Computed values

## gallium aluminum arsenide (GaAl5As6) (space group Pmm2), at p = 1 GPa
DFT (PBEsol) results
lowest optical phonon at the zone centre (negative if imaginary): 60.15 cm⁻¹

## cesium yttrium cadmium chloride (CsYCdCl6) (space group P312)
MACE-MPA-0 (machine-learned potential) results
lowest optical phonon at the zone centre (negative if imaginary): 38.15 cm⁻¹

## Zr-Ru-Co-Ga compound ZrRuCoGa (space group F-43m)
DFT (r2SCAN) results
lowest optical phonon at the zone centre (negative if imaginary): 191.8 cm⁻¹

## Ag-Al compound Ag5Al4 (space group P-1)
EAM (force field) results
lowest optical phonon at the zone centre (negative if imaginary): 61.95 cm⁻¹

## barium tungsten indium oxide (Ba2WInO6) (space group Fm-3m)
PET-MAD-S 1.6 (machine-learned potential) results
lowest optical phonon at the zone centre (negative if imaginary): 76.87 cm⁻¹

## FeCoSi (space group P63/mmc)
PET-OMat-S (machine-learned potential) results
lowest optical phonon at the zone centre (negative if imaginary): -143.7 cm⁻¹

## K2PdNiH6 (space group P-3m1)
DFT (PBEsol) results
lowest optical phonon at the zone centre (negative if imaginary): 60.47 cm⁻¹

## sodium selenide (Na2Se5) (space group C2/m)
PET-MAD-S 1.6 (machine-learned potential) results
lowest optical phonon at the zone centre (negative if imaginary): -32.86 cm⁻¹

## CmPt2 (space group Fd-3m), at 6 GPa
DFT (PBEsol) results
lowest optical phonon at the zone centre (negative if imaginary): 47.67 cm⁻¹

## Al2SSe2 (space group Immm)
PET-OMat-S (machine-learned potential) results
lowest optical phonon at the zone centre (negative if imaginary): 75.30 cm⁻¹

## Sn-Cu-Pd compound Sn3CuPd2 (space group R-3c)
DFT (PBEsol) results
lowest optical phonon at the zone centre (negative if imaginary): 53.42 cm⁻¹

## thallium monosulfide (space group I4/mcm), in the unit cell of TlSe
MACE-MPA-0 (machine-learned potential) results
lowest optical phonon at the zone centre (negative if imaginary): -33.79 cm⁻¹

## calcium metaborate (space group Cccm)
MACE-MPA-0 (machine-learned potential) results
lowest optical phonon at the zone centre (negative if imaginary): 111.6 cm⁻¹

## Nb-V-Ag compound Nb3V5Ag (space group Imm2)
PET-OMat-S (machine-learned potential) results
lowest optical phonon at the zone centre (negative if imaginary): 86.58 cm⁻¹

## hafnium niobium cobalt silicide (HfNbCoSi2) (space group C2/m)
PET-OMat-S (machine-learned potential) results
lowest optical phonon at the zone centre (negative if imaginary): 102.0 cm⁻¹

## Ga4Bi3N (space group Pm-3m)
PET-OMat-S (machine-learned potential) results
lowest optical phonon at the zone centre (negative if imaginary): -242.4 cm⁻¹